DFT results

compound & space group & theory & calculated excess of the least direct gap over the band gap in TASK [eV] \\
\hline
Ga$_4$K$_2$O$_7$ & P$\bar{3}$1m, no. 162 & TASK & 0.04 \\